polar orthorhombic (Pca21) HfO2 with Y on 9.38% of the cation sites and V on 9.38% of the cation sites, stress-free, one quasi-random Hf26Y3V3O64 cell, uniform polarization reversal with the polar and spacer layers swapping roles by PBEsol (remark: not checked against measurements) → energy of the switched state relative to the initial state, with the dopant sites unchanged 11.5 meV per formula unit, spontaneous polarization P_s (half the switched charge along c) 45.7 μC cm⁻²
HfO2:Mg (Pca2₁, 3.12% cation-site substitution, 1.56% of O sites vacant for charge balance), biaxially strained (+2%) (001) film, single Hf31MgO63 SQS, coherent polarization reversal through the tetragonal structure by PBEsol (remark: not checked against measurements; the tetragonal structure is no minimum here, so the path may pass by others) → energy of the switched state relative to the initial state, with the dopant sites unchanged 7.6 meV per formula unit, spontaneous polarization P_s (half the switched charge along c) 43.6 μC cm⁻²
Ca-substituted wurtzite Zn0.67Mg0.33O (16.7% cation-site substitution), zero external stress, single Zn24Mg16Ca8O48 SQS cell, concerted ferroelectric switching via layered hexagonal geometry by r²SCAN+rVV10 (remark: not checked against measurements) → energy of the switched state relative to the initial state, with the dopant sites unchanged -4.3 meV per formula unit, spontaneous polarization P_s (half the switched charge along c) 70.5 μC cm⁻²
polar orthorhombic (Pca21) HfO2 with Y on 12.5% of the cation sites and Mo on 6.25% of the cation sites, at zero stress, one Hf26Y4Mo2O64 SQS realization, spatially uniform switching, roles of polar and spacer layers exchanged by LDA (remark: not checked against measurements) → energy of the switched state relative to the initial state, with the dopant sites unchanged 7.2 meV per formula unit, spontaneous polarization P_s (half the switched charge along c) 53.2 μC cm⁻²
cerium-doped HfO2 in the polar Pca2_1 phase, Ce on 6.25% of cation sites, (001) film, +1% biaxial strain, Hf30Ce2O64 SQS cell, homogeneous polarization switching with polar and spacer layers interchanged by r²SCAN+rVV10 (remark: not checked against measurements) → energy of the switched state relative to the initial state, with the dopant sites unchanged 0.0 meV per formula unit, spontaneous polarization P_s (half the switched charge along c) 48.3 μC cm⁻²
HfO2:Gd (Pca2₁, 6.25% cation-site substitution, 1.56% of O sites vacant for charge balance), -3% biaxially strained (001) film, disorder represented by a single Hf30Gd2O63 SQS, concerted polarization flip via Pbcm as the oxygens pass between cations from one side of their plane to the other by LDA (remark: not checked against measurements) → energy of the switched state relative to the initial state, with the dopant sites unchanged 2.4 meV per formula unit, spontaneous polarization P_s (half the switched charge along c) 67.1 μC cm⁻²